| compound | symmetry | case | functional | remark | result | expt. |
|---|---|---|---|---|---|---|
| matlockite PbFCl | - | +3% biaxial strain in the (001) plane | PBE | without LO-TO splitting | highest zone-center phonon frequency 269 cm⁻¹ | - |
| Ag | - | - | PBE | - | bulk modulus 89 GPa | bulk modulus 101 GPa (fcc, 298 K) |
| 1T-CrSe₂ | - | +3% biaxial strain in the (0001) plane | rev-vdW-DF2 | - | volume 20.5 Å³ per atom | - |
| orthorhombic Hf₂Mo₂CN | #65 | +3% biaxial strain in the (010) plane | PBEsol | - | longest distance from Mo to its first shell of neighbours 2.155 Å; strain normal to the (010) plane -2.407 % | - |